optB86b-vdW run on Bi2AsS2 in No. 12 finished: total magnetic moment per atom = 0.00 Bohr magnetons per atom
r²SCAN run on MgTlAs in F-43m finished: optical dielectric constant = 44.52
HSE run on AsSeI in P3m1 finished: calculated smallest direct band-gap energy Eg,dir = 1.75 eV
r²SCAN run on Y3Ir2Ge3 in Cmcm finished: cell volume per atom = 20.1 Å3/atom
r²SCAN run on YSc2SbTe2 in P63/mmc finished: heat of formation = -1.34 eV per atom
r2SCAN+rVV10 run on BaSn3S4 in No. 160 finished: calculated bandgap energy = 0.32 eV
HSE run on YBi(AsO4)2 in No. 119 finished: heat of formation = -1.89 eV per atom
r2SCAN+rVV10 run on LuCl3 in No. 12 (remark: without LO-TO splitting) finished: highest optical phonon frequency at Γ = 273 cm^-1
r2SCAN, of the electrons alone, at long wavelengths run on 2H-PbI2 in P-3m1 finished: optical birefringence = 0.315, refr. index = 2.379; vs experimental value: refractive index 2.7
isotropic Eliashberg theory in PBEsol run on BaCu2P2 in No. 139 finished: isotropic Eliashberg Tc = 1.1 K
rev-vdW-DF2 run on Sc2CBr2 in No. 166 finished: heat of formation = -1.38 eV per atom
r2SCAN+rVV10 run on InI in No. 221, spin polarization neglected finished: ρ = 5.57 g/cm³, atomisation energy per atom = 2.51 eV per atom; vs experimental value: InI (Cmcm): density 5.32 g/cm³, cohesive energy 2.35 eV per atom
HSE06+D3 run on AgGa2SbTe2 in No. 36 finished: heat of formation = -0.25 eV per atom
HSE06+D3 run on ZrPoTe2Cl6 in P2 finished: heat of formation = -1.18 eV per atom
r²SCAN run on Ca3Hg4Te in R-3m finished: spin polarization of the current (negative for minority spin) = 0.0 %, ωp,min over all directions = 0.52 eV, ωp (maximum over directions) = 3.89 eV, resistivity × mean free path (ρλ) = 34.9 10⁻¹⁶ Ω m², ρ × λ (best axis) = 23.8 10⁻¹⁶ Ω m², product of bulk resistivity and mean free path along the least favourable axis = 543.5 10⁻¹⁶ Ω m²
HSE run on CsBaP in No. 129 finished: calculated smallest direct band-gap energy Eg,dir = 1.62 eV